Simulation summary

NaNdO2 (I41/amd) by HSE06 (remark: 4f levels left out) -> computed E_g (direct) 5.05 eV
Si (Cmmm, #65), treated as non-magnetic by r²SCAN -> incompressibility 92 GPa; vs expt.: Si (phase not stated): bulk modulus = 99.2 GPa (single crystal, 77.2 K, from single-crystal elastic constants)
double perovskite Ba2CaOsO6 by r²SCAN -> ΔE_f -2.53 eV atom⁻¹
Li2Sr2C6Se3 (P-3m1, #164) by r2SCAN+rVV10 -> density ρ 3.53 g/cm3, energy relative to competing phases 64 meV atom⁻¹, E_coh per atom 5.73 eV atom⁻¹, DOS at the Fermi level 0.00 per eV per atom
lead beryllium oxide (Pb3BeO4) (P-3, #147) by HSE06 -> computed E_g (direct) 3.57 eV, density ρ 8.06 g/cm3, energy relative to competing phases 37 meV atom⁻¹
alpha-NaMnO2 by PBEsol -> frontier d-electron bandwidth W 2.10 eV, dominant hopping parameter t for the frontier d bands 0.285 eV, on-site energy spread within the frontier d manifold 0.71 eV
sodium copper mercury sulfide (Na4Cu2Hg2S5) (Fmm2, #42) by r²SCAN -> density ρ 4.71 g/cm3, energy relative to competing phases 68 meV atom⁻¹, E_coh per atom 2.85 eV atom⁻¹
GeCl4 (P21/c, #14) by r2SCAN+D4 (remark: without LO-TO splitting) -> highest Γ-point phonon frequency 454 cm⁻¹
cesium strontium bromide (CsSrBr3) (Cmcm, #63) by DD-r2SCANH with spin-orbit coupling -> computed band gap E_g 7.32 eV
Y5Cu4Si4Br2 (P-3m1, #164) by PBE -> density ρ 4.84 g/cm3, energy relative to competing phases -16 meV atom⁻¹, E_coh per atom 4.66 eV atom⁻¹, DOS at the Fermi level 0.64 per eV per atom
Pt2SeBr2 (I-4m2, #119) by rev-vdW-DF2 -> average volume per atom 24.8 Å³ per atom
LiCuVO4 (Imma), ion: Li, by: vacancy by the learned potential PET-OMat (on structures that it relaxed and DFT didn't) -> activation energy for Li vacancy hopping (machine-learned force field) 0.38 eV, Li vacancy migration barrier for 3D diffusion (machine-learning potential) 2.97 eV